Within r2SCAN+rVV10 with HSE06 band edges, a HoS(100) contact on SrBi2Ta2O9(100) (remark: this method failed a lab check: a barrier's change between two metals on one substrate; 4f levels left out) is found to have an electron barrier height of 1.23 eV and a hole barrier height of 2.51 eV.
Within r2SCAN+rVV10, Pb(111) on S-ended Ti2SC(0001) (211 MAX structure) is found to have an ideal work of separation (W_sep) of 1.08 J/m2, a work of adhesion (limited to the metal's work of cohesion) of 0.931 J/m2, a Young–Dupré contact angle of 0 degrees and an interlayer distance at the interface of 2.63 Å.